r²SCAN predicts that Zr₂NiSi (space group Amm2) has a formation enthalpy of -0.72 eV per atom.
r²SCAN predicts that CaPt₃As (space group P4/nmm) has a formation enthalpy of -0.80 eV per atom.
r²SCAN gives SrAgGa (space group P6̄m2) a formation enthalpy of -0.39 eV per atom.
r²SCAN gives ordered Ta₀.₅Nb₀.₅W₂ (space group C2/m) a formation enthalpy of -0.09 eV per atom.
r²SCAN predicts that ScCu₂Au₈ (space group C2/m) has a formation enthalpy of -0.26 eV per atom.
r²SCAN predicts that LaHo₂TaO₇ (space group Cmcm) has a formation enthalpy of -3.75 eV per atom.
r²SCAN predicts that Pd₃Sn₂Se₂ (space group R3̄m) has a formation enthalpy of -0.39 eV per atom.
r2SCAN+U predicts that ordered MnHf₀.₅Ti₀.₅O₃ (space group R3) has a formation enthalpy of -2.95 eV per atom.
r²SCAN predicts that CePd₂Sn₃ (space group Pbcm) has a formation enthalpy of -0.69 eV per atom.
r²SCAN gives ScMnRuSi₂ (space group I4̄m2) a formation enthalpy of -0.75 eV per atom.
r²SCAN gives SrMg2Si2 (space group P21/m) a formation enthalpy of -0.34 eV per atom.
r²SCAN gives PtCu5 (space group Cmmm) a formation enthalpy of -0.10 eV per atom.
r2SCAN+rVV10 predicts that K2CaMgAs2 (space group P-4m2) has a formation enthalpy of -0.93 eV per atom.
r2SCAN+U predicts that Cs₂TlMoF₆ (space group Fm3̄m) has a formation enthalpy of -2.78 eV per atom.
r²SCAN gives V₂Fe₅ (space group I4/mmm) a formation enthalpy of -0.07 eV per atom.
r²SCAN gives ordered Sr₀.₅Ca₀.₅Au₅ (space group Pmmm) a formation enthalpy of -0.46 eV per atom.